Simulation summary

compound; space group; experiment; method; result
SnPb3Br8; R-3m, no. 166; -; r²SCAN+rVV10 shifted to the HSE06 gap; "onset of direct absorption at 1 per μm 3.36 eV; calculated onset above band gap 0.48 eV; onset of direct absorption at 10 per μm 4.25 eV; direct absorption at 589 nm 0.00 per μm; efficiency of an ideal solar cell 0.5 μm thick by direct absorption 2.8 %"
NiFeTeO6; P42nm; -; r²SCAN+U; "mean spins with what they induce (Ni) 1.5 μB; mean spins with what they induce (Fe) 4.5 μB"
ZnCoGe; P42/mmc, no. 131; -; r2SCAN; "nearest neighbours (Co–Ge) 2.41 Å; nearest neighbours (Co–Zn) 2.41 Å"
Ni2Zn3Ge; Fd-3m; -; r2SCAN; "elastic constant (C11) 229 GPa; elastic constant (C12) 96.5 GPa; elastic constant (C44) 46.5 GPa"
Al2ZnPd3; P4/mmm, no. 123; -; r2SCAN; states at the Fermi level 0.33 per eV per atom
ULaK2Te4; P2/m, no. 10; -; r²SCAN+rVV10; "hole mass (along b) 1.9 m_e; hole mass (at 4° from a) 8.0 m_e"
GaSb; P42/mnm, no. 136; GaSb (phase not stated): electron mass = 0.042 m_e (weighted average over directions); r²SCAN+rVV10; mean electron effective mass 0.19 electron masses
VNiRb2S4; Fddd, no. 70; -; r²SCAN+rVV10; "mean Bader basin volume (Rb) 27.6 Å³; mean Bader basin volume (Ni) 12.8 Å³; mean Bader basin volume (V) 9.7 Å³; mean Bader basin volume (S) 31.6 Å³"